| Compound | Space group | System | Functional | Remark | Conduction-band effective mass [m0] | observed |
|---|---|---|---|---|---|---|
| 15R-zinc sulfide | - | uniaxial strain ∥ [0001]: -1.5% | r2SCAN meta-GGA | - | 0.20 | unstrained ZnS (phase not stated): electron mass = 0.28 m_e (300 K) |
| triclinic C4H10Se | No. 1 | under biaxial strain of +1.5% in the (010) plane, other dimensions fixed | r2SCAN meta-GGA | doubtful | 1.04 | - |
| BaSr2CaSn2Ti2O12 | R3m | - | r2SCAN meta-GGA | - | 1.40 | - |
| HfO2 | P42/nmc | - | HISS | - | 0.82 | - |